DFT results

When a neutral arsenic antisite on the aluminum site (AsAl) (site 2 of 8) in monoclinic ordered AlP0.125As0.625Sb0.25 in Pm (48-atom cell, from the pure elements) is calculated with MS-B86bl (remark: doubtful: it includes the strain energy of another functional's geometry), the E_f is 2.5 eV. When tetragonal HfZr2Ga2 in P4/mbm is calculated with PET-OMat-S (machine-learned potential), the ΔH_f is -0.5 eV atom⁻¹. In the lab, undoped BeSe (F-43m) shows a band gap of 4.2 eV. We ran mBJ on P substituting for Be in zinc-blende BeSe in F-43m (1 in 27) and found that its calculated widest gap in the density of states around E_F is 0.965 eV and its calculated energy gap between occupied and unoccupied states is 0.000 eV. Experimentally, Fe3Si (D0_3 (AlFe3 type), Fm-3m) has a saturation moment per atom of 1.21 μB (6.5 K). When hexagonal Fe3Si (triiron silicide) in P6_3/mmc is calculated with HSEsol, the net magnetic moment μ is 1.9 μ_B/atom. We ran HSE06 on the (010) surface of monoclinic HgZn2Te3 in Cc (19.8 Å film) and found that its surface energy is 0.2 J/m². We ran r2SCAN+SOC on neutral hydrogen in an interstitial position (H(i)) in tetragonal La2Pt2Au in P4/mbm (30-atom cell, from the pure elements) (remark: doubtful: it includes the strain energy of another functional's geometry) and found that its E_f is -0.3 eV. When tetragonal Hf5TaFe4 in P4/mmm is calculated with PBEsol, the atomic volume is 16 Å³ per atom. We ran MS0 on monoclinic Al2SeSTe in Cc and found that its ΔH_f is -0.9 eV atom⁻¹. We ran LDA on rhombohedral In3Se in R-3m and found that its density of electronic states g(E) within roughly 0.2 eV on either side of the Fermi level is 0.394 states/eV per atom and its mean Fermi velocity ⟨v_F⟩ is 9.020 10⁵ m/s. We ran r2SCAN+SOC on cubic RuPdGa2 in Fm-3m and found that its density of electronic states g(E) within roughly 0.2 eV on either side of the Fermi level is 0.396 states/eV per atom and its mean Fermi velocity ⟨v_F⟩ is 5.099 10⁵ m/s. We ran HISS on the (010) surface of rhombohedral CsPbAs in R3m (19.6 Å film) and found that its EA is 2.2 eV. When the (100) surface of Lu2Cu2In in P4/mbm (3.6 Å film) is calculated with PBEsol, the work function is 3.3 eV. We ran r2SCAN on the (110) surface of monoclinic Cs2TaF2Br4 in C2/m (18.3 Å film) and found that its work function is 3.5 eV. We ran HSE03 on a (111) film of CoPt3 (about 11 Å thick, with Fe for the outermost Co) and found that its density of electronic states g(E) within roughly 0.2 eV on either side of the Fermi level is 0.560 states/eV per atom, its spin polarization P close to the Fermi level is -2.85 % and its maximum local spin moment is 3.765 Bohr magnetons. When cubic Pd2P in Fm-3m is calculated with AM05, the density of electronic states g(E) within roughly 0.2 eV on either side of the Fermi level is 0.670 states/eV per atom and the mean Fermi velocity ⟨v_F⟩ is 5.845 10⁵ m/s. We ran SG4 on orthorhombic ordered Cd0.5Hg0.5Sn0.5Si0.5P2 in Ama2 and found that its atomic volume is 23 Å³ per atom.